*NH2NH → *NHNH + *H over Ir(100)
functional: harmonic transition-state theory on optB88-vdW//rev-vdW-DF2
remark: the same calculation in rev-vdW-DF2 missed its lab check on barriers
200 °C forward rate constant, log10(k/s⁻¹): 6.8
300 °C forward rate constant, log10(k/s⁻¹): 7.9
400 °C forward rate constant, log10(k/s⁻¹): 8.7
log10 of the site-normalized backward rate constant in s⁻¹ at unit coverages, 300 °C: -0.3